DFT results

PtPd4Bi in C2/m by r²SCAN => shortest distance between two atoms 2.819 Å
NbReS4 in P-1, no. 2, two-dimensional (2D) nanosheet, 2-layer slab by r²SCAN => work function 5.89 eV
Hf5S3Se5Te2 in P3m1, no. 156, neutral selenium-on-sulfur antisite defect (site 3 of 3), 45-atom supercell by rVV10 => density of states within about 0.4 eV of the Fermi level 0.244 states/eV per atom
Si2Ta in I4/mmm, no. 139 by SCAN+rVV10 => density of states within about 0.4 eV of the Fermi level 0.267 states/eV per atom
AlBr6GaPb in R3, no. 146 by rev-vdW-DF2 => elastic constant C44 3.72 GPa, highest zone-centre vibration of the computed cell 380.4 cm⁻¹, energy of mixing from Ga2PbBr6 and Al2PbBr6 in the R3 structure -17.48 meV/atom, Poisson's ratio (Hill average) 0.288, hole mass (harmonic mean over directions) 1.248 m_e
Ca5MgTeS5 in Cm by r²SCAN (remark: doubtful) => mean electron mass 0.44 m_e
OsSbTa(110) slab in F-43m, no. 216, film thickness 10.9 Å by HSEsol => ionization energy 4.39 eV
BaMgNa2O8P2 in P-3, no. 147, nitrogen-for-oxygen substitution (5-fold site), on 1 of 24 sublattice sites by r2SCAN+D4 => net spin moment of the cell 1 μB, largest spin moment on one atom 0.548 μB
Ag4Al3(110) slab in C2/m, no. 12, film thickness 8.3 Å by EAM (force field) => surface energy 1.16 J/m2
Ba2CN2Br2 in C2/m by HSEsol => calculated band gap 4.86 eV
pyrochlore-type In2O7Si2, tellurium-for-indium substitution, on 1 of 8 sublattice sites by BEEF-vdW (remark: doubtful: it includes the strain energy of another functional's geometry) => substitution energy 4.29 eV
FeSb2O6, (100) film, about 9 Å thick, with Se for the outermost O by HSE06 => largest spin moment on one atom 3.662 μB